Task: estimate the ωB97M-V//r2SCAN+rVV10 result for the reaction H* + H* → H2(g) (recombinative desorption) at two bonded surface atoms (Ga-H and N-H) on otherwise bare Al₀.₅Ga₀.₅N(10-10) (A = 1.27 nm² per surface cell) (remark: r2SCAN+rVV10 missed its lab check on barriers; one random arrangement of the alloy).
Answer: forward reaction barrier, Ea,fwd 2.64 eV and reverse activation energy from the adsorbed products 0.84 eV

Task: estimate the r2SCAN+rVV10 result for the etch step *In + *OH + HF(g) → *In-F + H2O(g) (HF turning OH into H2O, with its F going to In; once the site has reacted with 1 HF) on amorphous InGaZnO₄ at zero adsorbate coverage (surface area of 1.16 nm² per cell) (remark: one patch of a glass that a learned potential made).
Answer: transition-state Bader charge of the reacting In atom 1.96 e, transition-state Bader charge of the reacting O atom -1.29 e, transition-state Bader charge of the reacting Ga atom 1.94 e, transition-state Bader charge of the reacting F atom -0.74 e and transition-state Bader charge of the reacting H atom 0.70 e

Task: estimate the optB88-vdW//rev-vdW-DF2 result for the elementary step SiH₂N(C(CH₃)(NCH₃))(CH₃)* → SiHN(C(CH₃)(NCH₃))(CH₃)* + H* on NiSi(111) with mixed Ni/Si termination (remark: the same calculation in rev-vdW-DF2 missed its lab check; the barrier may be too low, as DFT didn't follow the whole path).
Answer: forward activation barrier from the adsorbed reactant 0.81 eV

Task: estimate the r2SCAN+rVV10 on rescaled r2SCAN geometries result for B in an interstitial position in RuSi (Pm-3m) (energetically preferred site, surrounded by 2 Si and 4 Ru, B chemical potential from rhombohedral α-B) (remark: not checked against measurements).
Answer: energy of solution ΔE_sol (ZPE not included) 2.82 eV

Task: estimate the TASK on r2SCAN geometries result for c-Ge (Fd-3m) at a substitutional Ga doping level of 6.8×10²⁰ cm⁻³ (atomic fraction 1.56%) (periodically doped with neutral impurities, r2SCAN cell parameters from before doping, excluding SOC, CB edge read at the L point) (remark: not checked against measurements).
Answer: band velocity at EF normalised to the undoped value after correction for band folding by the dopant array 1, unfolded spectral weight at the Fermi level 96 %, Ga character of the band at the Fermi surface 2.8 % and projection of the pristine host band onto the atom the dopant replaces, at the Fermi surface 1.6 %

Task: estimate the r2SCAN-D4/SMD//B3LYP-D4 result for the aqueous reaction H3PO4 + Ti(NH2)3(NHTi(NH2)3) → Ti(NH2)4 + Ti(NH2)3(OP(O)(OH)2) (in pure water, 1 M undissociated molecules, continuum solvation only) (remark: checked against only a few measurements).
Answer: ΔG of reaction (25 °C) -115.4 kJ/mol

Task: estimate the CCSD(T)//ωB97X-D3(BJ) result for the gas-phase ion-pair formation e⁻ + Pt(CO) → Pt⁻ + CO⁺ + e⁻ (remark: not checked against measurements; includes a large, rough spin-orbit shift).
Answer: thermochemical reaction threshold ΔE(0 K) 14.74 eV

Q: What does rev-vdW-DF2 give for the reaction Ta(N(CH3)2)2* → Ta(N(CH3)2)* + N(CH3)2* on N-terminated ε-TaN(10-11) (remark: this method missed its lab check)?
A: The forward activation barrier from the adsorbed reactant is 0.82 eV.

Q: What does PW6B95-D3(BJ)//ωB97X-D3(BJ) give for the reactant complex of the gas-phase abstraction MoO2Br2 + H → MoO2Br + HBr (doublet) (remark: not checked against measurements)?
A: The enthalpy minus the summed enthalpies of the isolated reactants, all at 298 K is -23.9 kJ/mol.

Q: What does RPBE ΔSCF on r2SCAN+rVV10 geometries give for a surface Rh atom (bonded to 9 Rh, and to N of the adsorbate; 0.2 Å above the adsorbate-free surface's top heavy atom) beside reacted N2O (split into N2 (on Rh) and O (on Rh)) on clean (111) surface of rhodium (adsorbed at a surface density of 1.01 × 10¹⁴ per cm²) (remark: other products may be lower)?
A: The Rh 3d5/2 core-level binding energy (CLBE, Fermi-level reference, aligned to one measured peak) is 307.31 eV and the Rh 3d5/2 BE shift from the substrate signal is 0.09 eV.

Q: What does r2SCAN+rVV10 give for CF3COOH adsorbed on bare TiN(100) (1.16 nm² cell)?
A: The difference in cell dipole moment, after minus before adsorption (positive if its positive end points outward) is -0.63 e Å, the Φ(with adsorbate) − Φ(without adsorbate) is 0.95 eV, the ΔZPE for adsorption is -0.04 eV and the adsorption entropy ΔS_ads at 250 °C and 1 bar, harmonic approximation is -195 J/(mol K).

Q: What does PBEsol ΔSCF on r2SCAN+rVV10 geometries give for a C atom (bonded to 3 H and Al; C-Al 1.96 Å) of intact adsorbed AlMe2Cl on α-cristobalite SiO₂(101) surface with 4.9 single silanol groups per nm² (adsorbed at a surface density of 0.61 × 10¹⁴ per cm²) (remark: its lab check passed, but had no case like this)?
A: The EB(C 1s) (adsorbate-free surface E_vac = 0, calibrated to one experimental line) is 289.08 eV.

Task: estimate the r2SCAN+rVV10 result for the reaction O-H* + Hf(OiPr)4 → O-Hf(OiPr)3* + iPrOH (Hf(OiPr)4 = tetraisopropoxohafnium) on OH-terminated amorphous Al₂O₃ (7.2 OH nm⁻²) (A = 2.22 nm² per cell) (remark: not checked against measurements; one patch of a glass that a learned potential made; the slab has a lower form).
Answer: reaction energy from the separated reactants to the adsorbed products -2.92 eV, ΔE_rxn (separated reactants → separated products) -2.13 eV and desorption energy E_des of the gas-phase product 0.79 eV

Q: What does HSE06 on r2SCAN geometries give for an O atom (bonded to 1 In and 2 Ga; to 2 In and 2 Ga without the defect; 2.95 Å from the defect) at interstitial H (charge +1; as a hydroxyl; nearest metals In at 2.5 Å, Zn at 2.5 Å, Zn at 2.5 Å, Ga at 2.7 Å and Ga at 3.0 Å) in amorphous 3:1:2 indium-gallium-zinc oxide (remark: such values missed their lab check; a learned potential made the glass)?
A: The nuclear quadrupole coupling constant C_Q of ¹⁷O is 4.85 MHz.

Q: What does B3LYP-D4/C-PCM give for the fourth intermediate in the aqueous oxidation of the Si-P bond of SiH2(OH)-PH2 (a cluster model of phosphorus-doped silicon) by peracetic acid (3 further explicit waters, etchant at 1 mol/L, multistep oxidation; at this point: adduct after the oxidant has split)?
A: The Si–P(leaving group) distance is 2.424 Å.

Task: estimate the B3LYP-D4/C-PCM result for the first transition state in the aqueous cleavage of the Si-O bond of Si(OH)2-O in the ring Si(OH)2O(SiH2O)3 (a cluster model of SiO2) by water (helped by H3PO4) (3 further explicit waters, etchant at 1 mol/L, associative path; at this point: Si-O forms and H transfer).
Answer: Si–O(leaving group) distance 1.779 Å, magnitude of the imaginary vibrational frequency 463 cm-1, forming Si–O bond distance 1.839 Å and bond angle between the attacking and departing groups 178 °